First-principles data

| compound | system | theory | remark | Ga 2p3/2 core-electron binding energy (CEBE) from the adsorbate-free substrate's vacuum level on a scale anchored to one measured line [eV] |
|---|---|---|---|---|
| amorphous InGaZnO₄ surface with OH at an areal density of 6.9 nm⁻² | surface Ga atom (bonded to 5 O; 4.4 Å below the adsorbate-free surface's top heavy atom) beside intact adsorbed AlMe2Cl, at a coverage of 0.86/nm² | HSE06 ΔSCF on r2SCAN+rVV10 geometries | its lab check passed, but had no case like this; one small patch, and a learned potential made the glass; the surface is metastable, as it has a lower form; its calibration, in a metal, may not carry over; a bond of the surface opens | 1122.18 |